compound, case, theory, remark, result
"free-standing Hf0.5Zr0.5O2 slab (parent phase: monoclinic P21/c, orientation: (110), cation layers: 8)", "Hf and Zr in alternate planes, with 1 × (3 O replaced by 2 N) on each face per 38 Å² cell", one-shot HSE06 on r2SCAN+rVV10 orbitals and geometries, not checked against measurements; the k-mesh can miss a band edge, bulk-referenced EA on the higher-vacuum-level side of the slab 1.36 eV; Eea relative to the bulk conduction-band edge (face with the lower vacuum energy) 1.05 eV
freestanding (110)-oriented rutile GeO2 (P42/mnm) film 4 cation layers thick, "2×1 cell, with 4 HF taken up on each face per 36 Å² cell", one-shot HSE06 on r2SCAN+rVV10 orbitals and geometries, not checked against measurements; some molecules are loosely bound and turn easily; sensitive to the arrangement of H; the k-mesh can miss a band edge, "mean electron affinity χ of the two faces, referenced to the bulk conduction band minimum 5.71 eV"
unsupported (011) nanosheet comprising 8 cationic layers of orthorhombic Pca21-ZrO2, "polar axis c, with 3 H2O taken up on each face and 1 × (H⁺ taken off on the positive face and H⁺ added on the negative face) per 38 Å² cell", one-shot HSE06 on r2SCAN+rVV10 orbitals and geometries, not checked against measurements; some molecules are loosely bound and turn easily; sensitive to the arrangement of H; the k-mesh can miss a band edge, "electron affinity (EA) based on the bulk conduction band edge, on the face with positive polarisation charge 1.18 eV"